Within r2SCAN, CaAlSi<sub>2</sub> in P-3m1 is found to have a density of states at the Fermi energy of 0.16 per eV per atom.

Within r²SCAN+U, CaMgMnO<sub>4</sub>F in C2/c is found to have a crystal density of 3.47 g/cc.

I<sub>3</sub>Cl in Cmc2<sub>1</sub> was studied in r²SCAN+rVV10, where its c-axis hole mass m<sub>h</sub>,c equals 1.3 mₑ and its m<sub>h</sub>* along a equals 1.4 mₑ.

Rb3KAs2O5 in Cm was studied in r²SCAN shifted to the HSE06 gap, where its refractive index n (λ → ∞) equals 1.71, its high-frequency dielectric constant equals 2.94, its refractive index at 589 nm equals 1.75, its long-wavelength refractive-index anisotropy equals 0.066, its optical birefringence at 589 nm equals 0.080 and its Abbe's number equals 28.